First-principles data

| crystal | space group | case | experiment | method | remark | result |
|---|---|---|---|---|---|---|
| LiRh₂Zr | P4/mmm, #123 | +2.4% shear strain between [110] and [001] | - | HSE06 hybrid DFT | - | lowest q = 0 optical phonon frequency ν_opt (minus sign if imaginary) 129.1 cm⁻¹ |
| Rb₄SeS₅ | Cm, #8 | - | - | GGA-PBEsol | - | direction-averaged hole mass mh (harmonic mean) 2.130 m0; VRH shear modulus G 9.58 GPa; polycrystalline Young's modulus (Hill) 24.02 GPa; Hill-averaged Poisson ratio 0.253; vL (polycrystal) 2.975 km/s |
| BiIn | P4/nmm, #129 | +2.25% shear strain between [100] and [001] | - | HSE06 hybrid DFT | - | computed bandgap 0.00 eV |
| HgZn₄S₅ | R3m, #160 | - | - | mTASK | - | direction-averaged hole mass mh (harmonic mean) 0.658 m0 |
| Li₆AsP | P3̄m1, #164 | 2 + 2 superlattice | - | PET-OMat-S (machine-learned potential) | - | K0 37 GPa |
| Cu₃Rh₂Ba | P6/mmm, #191 | - | - | SevenNet-0 (machine-learned potential) | without LO-TO splitting | maximum zone-center phonon frequency (no LO-TO splitting) 250 cm⁻¹ |
| Cu₂Hf₃ | I4/mmm, #139 | at 4 GPa | - | r2SCAN meta-GGA | - | unit cell dimension a 3.197 Å; cell length c 16.89 Å; crystal density 12.75 g/cm³; average nearest-neighbor distance 2.733 Å |
| InKH₂ | Cmcm, #63 | - | - | GGA-PBEsol | - | me* 0.12 m0 |
| 4H-SiC | P63mc | - | SiC (cubic, F-43m): smallest direct gap 6.0 eV (300 K) | QSGW | - | computed lowest direct bandgap 4.743 eV |
| LaSrPS | R3m, #160 | - | - | HSE06 hybrid DFT | - | enthalpy of formation -2.00 eV/atom |
| Nb₃HfCN₂ | Imm2, #44 | - | - | MACE-MPA-0 (machine-learned potential) | - | lowest q = 0 optical phonon frequency ν_opt (minus sign if imaginary) 107.2 cm⁻¹ |
| SnZr₂S₆ | C2/m, #12 | - | - | optB88-vdW | - | direction-averaged hole mass mh (harmonic mean) 0.944 m0 |
| CuRb₂Cs₃Sb₂ | R3̄m, #166 | - | - | HSE06 hybrid DFT | - | computed bandgap 1.60 eV |
| ZrS3 | P21/m | -2% uniaxial strain along [100] | unstrained ZrS3 (ZrSe3 type, P21/m): smallest direct gap 2.57 eV (single crystal, E perpendicular to b, optical absorption) | revM11 | - | computed lowest direct bandgap 7.131 eV |
| Zn₃HgCd₂Se₆ | P3m1, #156 | - | - | GGA-PBEsol | doubtful: the gap is so narrow that the bands may be inverted | direction-averaged hole mass mh (harmonic mean) 0.117 m0 |
| KBaV2O6 | Fm-3m | - | - | HSE06 hybrid DFT | - | Hill-averaged Poisson ratio 0.232; vL (polycrystal) 8.309 km/s; S-wave velocity of the polycrystalline material 4.907 km/s; θD from the mean sound velocity 721.8 K |
| MnCuZn6 | P4/mmm | -1% biaxial strain in the (001) plane | - | mTASK | - | average DOS within approximately ±0.2 eV of the Fermi level 0.232 states/eV per atom; electron spin polarization in an energy window around EF -26.56 %; highest spin magnetic moment among all atomic sites 4.085 Bohr magnetons |
| BiLi₂Cs | Pmmn, #59 | - | - | PBEsol+SOC | doubtful: the gap is so narrow that the bands may be crossed or inverted | computed bandgap 0.13 eV |
| Fe₂TlNaO₄ | C2, #5 | - | - | mTASK | - | highest spin magnetic moment among all atomic sites 3.918 Bohr magnetons |
| Ga₂InCd₃Sb₃S₃ | Cm, #8 | - | - | HISS+SOC | - | atomic volume 27.7 Å^3/atom |
| TlLiSSe | I2₁2₁2₁, #24 | - | - | r2SCAN meta-GGA | - | computed bandgap 1.35 eV |
| NbNi3 | P63/mmc | - | - | DFT-LDA | - | average DOS within approximately ±0.2 eV of the Fermi level 0.560 states/eV per atom |
| FeGa | Pm-3m | - | - | GW (G₀W₀@PBEsol) | - | computed bandgap 0.00 eV |
| Ta3NbAsP3 | Cm | - | - | r2SCAN meta-GGA | - | highest Gamma-point phonon wavenumber of the calculated cell 400.7 cm⁻¹; formation energy referenced to the Cm phases of Nb₄AsP₃ and Ta₄AsP₃ 0.562 meV/atom |